First-principles data

1. bare Cu(111), Si atom (bonded to 3 H and N, and to 2 Cu of the surface) of intact adsorbed (di-sec-butylamino)silane, coverage 1.14 per nm²: PBEsol ΔSCF on r2SCAN+rVV10 geometries (remark: its lab check passed, but had no case like this) Si 2p3/2 binding energy (referenced to the Fermi level, calibrated to one measured line) 100.47 eV
2. amorphous HfO2 with 6.7 F per nm², Si atom (in Cl5Si2; bonded to 3 Cl and Si) of reacted Si2Cl6 (split into Cl5FSi2 (with F from the slab, on Hf) and Cl (on Hf)), coverage 0.84 per nm²: r2SCAN ΔSCF on r2SCAN+rVV10 geometries (remark: its lab check passed, but had no case like this; one small patch, and a learned potential made the glass; the surface is metastable, as it has a lower form; other products may be lower) Si 2p3/2 core-level binding energy (CLBE, from the surface's pre-adsorption vacuum level, aligned to one measured peak) 109.09 eV
3. clean β-Si₃N₄(0001) surface, surface Si atom (bonded to H and 3 N; 0.2 Å below the adsorbate-free surface's top heavy atom) beside reacted AsH3 (split into AsH (on N and Si), H (on Si) and H (on N)), 0.67 nm⁻² coverage: PBEsol ΔSCF on r2SCAN+rVV10 geometries (remark: its lab check passed, but had no case like this; the surface is metastable, as it has a lower form; other products may be lower) Si 2p3/2 core-level binding energy (CLBE, from the surface's pre-adsorption vacuum level, aligned to one measured peak) 106.92 eV, Si 2p3/2 core-level shift with respect to the substrate line 0.19 eV
4. clean β-Ga₂O₃(010) surface, Si atom (in H8NSi3; bonded to 2 H and N, and to O of the surface) of reacted trisilylamine (split into H8NSi3 (on Ga and O) and H (on Ga)), 0.73 nm⁻² coverage: HSE06 ΔSCF on r2SCAN+rVV10 geometries (remark: its lab check passed, but had no case like this; the surface is metastable, as it has a lower form; other products may be lower) Si 2p3/2 core-level binding energy (CLBE, from the surface's pre-adsorption vacuum level, aligned to one measured peak) 107.99 eV
5. dehydrated a-SiO₂ (strained, exposed Si sites, 1.4 free OH nm⁻²), Si atom (bonded to 3 O and C) of intact adsorbed (3-aminopropyl)triethoxysilane, 0.69 nm⁻² coverage: HSE06 ΔSCF on r2SCAN+rVV10 geometries (remark: its lab check passed, but had no case like this; one small patch, and a learned potential made the glass; the surface is metastable, as it has a lower form) Si 2p3/2 core-level binding energy (CLBE, from the surface's pre-adsorption vacuum level, aligned to one measured peak) 107.83 eV, Si 2p3/2 core-level shift with respect to the substrate line -1.02 eV
6. bare TiSi₂ (001) substrate (C54 phase), surface Si atom (bonded to 3 Si and 4 Ti, and to Si of the adsorbate; 0.1 Å above the adsorbate-free surface's top heavy atom) beside reacted SiMeCl3 (split into CH3Cl2Si (on Si and Ti) and Cl (on Ti)), 0.64 nm⁻² coverage: RPBE ΔSCF on r2SCAN+rVV10 geometries (remark: its lab check passed, but had no case like this; the thin slab distorts; the surface is metastable, as it has a lower form; other products may be lower) Si 2p3/2 binding energy (referenced to the Fermi level, calibrated to one measured line) 99.48 eV, Si 2p3/2 core-level shift with respect to the substrate line 0.41 eV